Calculated properties

[r2SCAN] AlSiCN (space group P3m1) (remark: signs depend on the cell's orientation): r33^ion = -1.17 pm/V, r22^ion = -0.03 pm/V, r13^ion = 0.57 pm/V, r51^ion = 0.40 pm/V
[r2SCAN] Al2GeO4 (space group Ama2) (remark: signs depend on the cell's orientation): r13^ion = 2.16 pm/V, r51^ion = 2.07 pm/V, r23^ion = 1.55 pm/V, r33^ion = 0.40 pm/V, r42^ion = 0.76 pm/V
[r2SCAN] AuGeP (space group C2, #5) (remark: signs depend on the cell's orientation): r32^ion = -0.24 pm/V, r43^ion = 0.21 pm/V, r12^ion = -0.72 pm/V, r22^ion = -0.64 pm/V, r61^ion = 0.03 pm/V, r63^ion = 0.04 pm/V
[r2SCAN] MgZnSeS (space group P3m1) (remark: signs depend on the cell's orientation): r22^ion = 0.33 pm/V, r33^ion = -0.35 pm/V, r13^ion = -0.05 pm/V, r51^ion = 0.17 pm/V